Simulation summary

According to DFT (r2SCAN), an H atom (of a hydroxyl; nearest O at 0.964 and 3.07 Å; its O has Ga at 1.87 Å (which has 4 O), In at 2.21 Å (6 O)) at interstitial H (charge +1; as a hydroxyl; nearest metals Ga at 2.4 Å, In at 2.7 Å, Ga at 3.3 Å, Zn at 3.5 Å and Ga at 3.7 Å) in InGaZnO$_4$ in a low-density amorphous state at 4.75 g/cm³ (remark: such values missed their lab check, which had only other elements; a learned potential made the glass) has a ²H NMR quadrupolar coupling parameter C_Q of 0.307 MHz and an EFG asymmetry parameter η of 0.08.